Formula, Symmetry, Case, Functional, Remark, Result
Co6NiTa2V2, P3m1, "-4.5% biaxial strain in the (0001) plane, other dimensions held", r2SCAN+rVV10, -, density of states within about 0.4 eV of the Fermi energy 0.704 states/eV per atom; E(ε) − E(0) 105.3 meV atom⁻¹; half-trace of the in-plane stress tensor (compression negative) -34.27 GPa
Si3Ge4, C2/m, at 1 GPa, r²SCAN, -, mean atomic volume 21.3 A^3/atom
Fe3Ru4Si, I4/mmm, -, GGA-PBEsol, -, formation energy -0.10 eV atom⁻¹
TaCu, Cmme, on the lattice of TaAu, LDA, -, density of states within about 0.2 eV of the Fermi energy 0.853 states/eV per atom; avg. Fermi velocity vF 4.090 10⁵ m/s
Sc2FeZn4Ge2, I4/mmm, on the lattice of Sc2FeAl4Ge2, HISS, -, computed energy band gap 0.00 eV
Cs2InH4F, P4/mmm, -, vdW-DF, -, mean atomic volume 24.2 A^3/atom
ordered CdSiP0.5As1.5, C2, P1 order with 67% unlike pairs, HSE, doubtful: it includes the strain energy of another functional's geometry, E − E(C2 ordering) -0.006 meV atom⁻¹
W2MoRh, R-3m, -, BEEF-vdW, doubtful: it includes the strain energy of another functional's geometry, formation energy 0.23 eV atom⁻¹
Rh5Co7, P3m1, -, MACE-MPA-0 (machine-learned potential), -, lowest q = 0 optical phonon frequency ν_opt (minus sign if imaginary) 36.13 1/cm
ordered AlP0.2As0.6Sb0.2, Imm2, Imm2 order with 40% unlike pairs, PBEsol+D3(BJ), -, total energy with respect to the Imm2 configuration with 20% unlike-atom pairs -0.954 meV atom⁻¹
Sc4SSe5, C2/m, -, r²SCAN, -, a 16.63 Å; lattice parameter b 3.822 Å; lattice constant c 7.743 Å; crystal density 4.221 g/cc; mean distance to the closest neighbouring atom 2.633 Å; lattice parameter β (conventional cell) 104.1 deg
ordered CaMg0.5Hg0.5Sb2, I-4m2, -, r²SCAN, "doubtful: the k-mesh, or the interpolation on it, may be too coarse", density of states within about 0.2 eV of the Fermi energy 0.140 states/eV per atom